Ba$_2$AgIn$_3$Al$_4$ (P$\bar{4}$m2)
functional: r²SCAN
ε′(633 nm): 0.01
imaginary part of the dielectric function at 633 nm: 30

Ti9Zn2Al (P4/mmm)
functional: r²SCAN
ε′(633 nm): -3.6
imaginary part of the dielectric function at 633 nm: 21